At the DFT (r2SCAN) level, HfCrFeAl [F-43m] shows a formation energy from the elements of -0.2 eV per atom.
According to r2SCAN+rVV10, C14H8Mn2N12W [P-1] has an effective hole mass along the crystallographic c axis of 4.0 m_e.
According to DFT (r2SCAN), the titanium indium hydride Ti₃InH [Pm3̄m] has a magnitude of the In quadrupole coupling constant of 2.59 MHz, a highest nuclear quadrupole resonance frequency of indium of 0.431 MHz, a principal EFG component Vzz at the H site of 0.26 ×10²¹ V/m², a η of the EFG at H of 0.00, a magnitude of the H quadrupole coupling constant of 0.018 MHz and a highest nuclear quadrupole resonance frequency of hydrogen of 0.013 MHz.
According to DFT (r2SCAN), MgCoNiSn intermetallic [F4̄3m] has a formation energy from the elements of -0.1 eV per atom.
According to DFT (r2SCAN), La₂PdAg₃Sn₄ intermetallic [P4̄m2] has a magnitude of the Pd quadrupole coupling constant of 22.2 MHz and a highest nuclear quadrupole resonance frequency of palladium of 6.67 MHz.
At the hybrid DFT (HSE06) level, C₁₀H₁₂O₃ [P2₁] shows a calculated band gap of 5.1 eV.
According to DFT (r2SCAN), Ni2Cu [Immm] has a cell volume per atom of 11 Å³ per atom.
At the DFT (r2SCAN) level, Y₂Sc₃Ni₂ intermetallic [C2/m] shows a shear elastic modulus of 24.2 GPa, an elastic modulus of 63.9 GPa, a transverse contraction ratio of 0.32, a volumetric mass density of 4.60 g/cm³, a bulk modulus of 58.3 GPa and an A^U of 0.30.
According to DFT (r2SCAN), YNiCu intermetallic [Pmma] has a shear elastic modulus of 23.3 GPa, an elastic modulus of 64.8 GPa, a transverse contraction ratio of 0.39, a volumetric mass density of 6.62 g/cm³, a bulk modulus of 92.7 GPa and an A^U of 0.54.
According to DFT (r2SCAN), CeCrOSe2 [C2/m] has a ρλ product along the least favorable axis of 214 ×10⁻¹⁶ Ω m² and a degree of transport spin polarisation of 100 %.
According to r2SCAN+rVV10, C12H9Cl2CuN3S [Cc] has a local magnetic moment on Cu of 0.58 Bohr magnetons.
According to DFT (r2SCAN), the yttrium niobium cobalt antimonide YNbCo₂Sb₂ [Pmn2₁] has an effective hole mass along the crystallographic c axis of 1.8 m_e, an effective hole mass parallel to a of 2.4 m_e and a mh* along b of 4.0 m_e.
At the r2SCAN+rVV10 level, the barium iridium zinc nitride Ba₂IrZnN [P4/mmm] shows a PDOS(EF) of barium 5d orbitals per eV per atom of Ba of 0.54, a PDOS(EF) of iridium 5d orbitals per eV per atom of Ir of 0.31, a PDOS(EF) of zinc 3d orbitals per eV per atom of Zn of 0.004 and a PDOS(EF) of nitrogen 2p orbitals per eV per atom of N of 0.12.
According to DFT (r2SCAN), TiBe₁₂ intermetallic [I4/mmm] has an Im ε_inter at ħω = 0.5 eV of 39, an Im ε_inter at ħω = 0.75 eV of 23, an Im ε_inter at ħω = 1 eV of 20, an Im ε_inter at ħω = 1.25 eV of 19, an Im ε_inter at ħω = 1.5 eV of 23 and an Im ε_inter at ħω = 2 eV of 17.
According to DFT (r2SCAN), Sc₄Pd₂Zn intermetallic [R3̄m] has an Im ε_inter at ħω = 0.5 eV of 97, an Im ε_inter at ħω = 0.75 eV of 57, an Im ε_inter at ħω = 1 eV of 35, an Im ε_inter at ħω = 1.25 eV of 21, an Im ε_inter at ħω = 1.5 eV of 13 and an Im ε_inter at ħω = 2 eV of 8.8.
At the r2SCAN+rVV10 level, Ba₄PbTeBr₂ [P2/m] shows a cell volume per atom of 41 Å³ per atom.
According to DFT (r2SCAN), the holmium ruthenium boride HoRu₃B₂ [P6/mmm] has a bulk modulus of 240 GPa.
At the r2SCAN+rVV10 shifted to the HSE06 gap level, Cs₂RhBr₄F₂ [I4/mmm] shows a zero-frequency electronic refractive index of 1.96, a high-frequency relative permittivity of 3.84, a n at 589 nm of 2.10, a zero-frequency electronic birefringence Δn(0) of 0.331, a birefringence at a wavelength of 589 nm of 0.550 and an optical absorption edge at 1 μm⁻¹ (direct transitions only) of 1.38 eV.
At the DFT (r2SCAN) level, the palladium oxide Pd₂O₃ [C2/m] shows a N(EF) of 0.15 per eV per atom.
According to DFT (r2SCAN), the silver cobalt selenide AgCoSe₄ [P2/m] has an Im ε_inter at ħω = 0.5 eV of 3.7, an Im ε_inter at ħω = 0.75 eV of 15, an Im ε_inter at ħω = 1 eV of 24, an Im ε_inter at ħω = 1.25 eV of 25, an Im ε_inter at ħω = 1.5 eV of 29 and an Im ε_inter at ħω = 2 eV of 14.
At the r2SCAN+rVV10 level, C₁₄H₁₄ClNO₆ [P1̄] shows a principal EFG component Vzz at the N site of -5.98 ×10²¹ V/m², a η of the EFG at N of 0.69, a magnitude of the N quadrupole coupling constant of 2.96 MHz, a highest nuclear quadrupole resonance frequency of nitrogen of 2.73 MHz, a principal EFG component Vzz at the Cl site of 34.2 ×10²¹ V/m² and a η of the EFG at Cl of 0.12.
At the DFT (r2SCAN) level, Ca₂Co₇ intermetallic [R3̄m] shows a calculated band gap of 0.0 eV.
At the DFT (r2SCAN) level, Sc4PdTe [Pnma] shows an electronic density of states N(EF) with SO coupling of 0.77 per eV per atom.
At the r2SCAN+U+rVV10 level, the cobalt oxide CoO₂ [Cm] shows a nearest-neighbour Co–O distance of 1.86 Å.
At the r2SCAN+U level, NiP₄O₁₁ [P2₁/c] shows an effective hole mass parallel to a of 2.2 m_e.
At the r2SCAN+rVV10 level, AuSn3Se2 [I4/mmm] (remark: metallic, and in good metals electrons carry most of the heat) shows a Pugh ratio (K/G) of 2.45, a longitudinal wave velocity of 3.52 km/s, a transverse sound velocity of 1.81 km/s, a mean sound velocity vm of 2.03 km/s, a Debye temperature TD of 207 K and a lower limit of lattice thermal conductivity of 0.47 W m⁻¹ K⁻¹.
At the DFT (r2SCAN) level, La2AgAuGe2 [P3m1] shows a La 5d orbital occupancy per atom of 2.0, an EF-referenced center of mass of the occupied La 5d partial DOS of -2.91 eV, a La 4f orbital occupancy per atom of 0.2, an EF-referenced center of mass of the occupied La 4f partial DOS of -2.09 eV, an Ag 4d orbital occupancy per atom of 9.7 and an EF-referenced center of mass of the occupied Ag 4d partial DOS of -5.62 eV.
According to DFT (r2SCAN), Y2Pt4CuAl3 [P-4m2] has a mean Bader basin volume V_Bader of Y of 15.2 Å³, a mean Bader basin volume V_Bader of Pt of 28.5 Å³, a mean Bader basin volume V_Bader of Cu of 13.9 Å³ and a mean Bader basin volume V_Bader of Al of 6.9 Å³.
At the DFT (r2SCAN) level, BaNb₂O₃(PO₄)₂ [R3̄m] shows a C11 of 205 GPa, a C12 of 76.0 GPa, a C13 of 43.0 GPa, a C33 of 101 GPa, a C44 of 49.4 GPa and a C14 of 16.6 GPa.
At the DFT (r2SCAN) level, Ho₂Au₂Sn intermetallic [P4₂/mnm] shows an Im ε_inter at ħω = 3 eV of 14 and an Im ε_inter at ħω = 5 eV of 5.7.
At the DFT (r2SCAN) level, the calcium ruthenium platinum silicide Ca₂RuPt₃Si₄ [P4̄m2] shows a 400–700 nm absorption cross section per volume of a sphere in water in the small-particle limit of 21 μm²/μm³ and a 700–1350 nm absorption cross section per volume of a sphere in water in the small-particle limit of 5.4 μm²/μm³.
According to r2SCAN+rVV10, Ba2TaS4 [I4/mmm] has a normalized volume derivative of the magnetic moment, (V/M)(dM/dV) of 1.27 and a bulk modulus of 70.8 GPa.